We ran TASK on ScInAlN3 in P3m1 (-0.75% uniaxial strain along [1-100]) and found that its calculated band gap is 2.51 eV.